Simulation summary

substitutional carbon (C_O) with additional hydrogen near the a-HfO2/a-InGa3Zn2O8 heterointerface, d_int = 6.8 Å (in a-InGa3Zn2O8, from interface #2); HSE06 hybrid DFT (remark: one site in one model; the glass itself may hold the carrier; the passivant doesn't stay bonded at the defect; includes a wider rearrangement of the stack; an unsure charge correction; this method missed its lab check); +7/-1 trap level above the valence band edge of amorphous InGa3Zn2O8 2.79 eV
N_O near the a-Al2O3/a-InGa3Zn2O8 interface, d_int = 2.5 Å (in a-InGa3Zn2O8, from interface #1); HISS (remark: one site in one model; a metastable level in HSE06; the same calculation in HSE06 missed its lab check); 0/-1 trap level above the valence band edge of amorphous InGa3Zn2O8 2.29 eV